Compound; Symmetry; Case; Method; Remark; Result; measured
cubic diamond (C); -; +1.5% biaxial strain in (111), no Poisson relaxation; PBE; without LO-TO splitting; highest Γ-point phonon frequency 1280 1/cm; unstrained C (diamond, Fd-3m): highest zone-centre phonon = 1332 cm⁻¹ (single crystal, T2g, Raman)
trigonal Mo3 S5 Se3 Ta1; P3m1, trigonal; (0001)-plane biaxial strain: +1%; rev-vdW-DF2; doubtful; maximum site-projected spin moment 0.196 Bohr magnetons; -
tetragonal As1 In3 Sb2; I-4m2, tetragonal; -; WC; -; formation energy per atom -0.1 eV atom⁻¹; -
face-centered cubic Ta; -; -; PET-OMAD-S (machine-learned potential); doubtful: the cell is unstable against strain in DFT; "single-crystal elastic constant C11 109.4 GPa; single-crystal elastic constant C12 247.3 GPa; single-crystal elastic constant C44 25.08 GPa"; -
PtGe2; Pnnm; -; SCAN; doubtful: it includes the strain energy of another functional's geometry; formation energy per atom -0.5 eV atom⁻¹; -
cubic Te; Pm-3m, cubic; strained +2.25% in shear between [100] and [001]; r2SCAN; -; theoretical bandgap energy 0.0 eV; unstrained Te (trigonal): band gap = 0.33 eV (thermal gap)
rhombohedral Hf1 Se4 Zr1; R-3m, rhombohedral; -; PBEsol; -; "ρ_calc 7.693 g/cc; average nearest-neighbor distance 2.661 Å; a 4.953 Å; length of lattice vector c 17.85 Å; ⟨d⟩ from the Se site to its 4 NNs 2.823 Å"; -
orthorhombic Mo1 O9 W2; Cmmm, orthorhombic; -; PET-MAD-S 1.6 (machine-learned potential); -; "Hill shear modulus 110.6 GPa; Hill-averaged Young's modulus 271.9 GPa"; -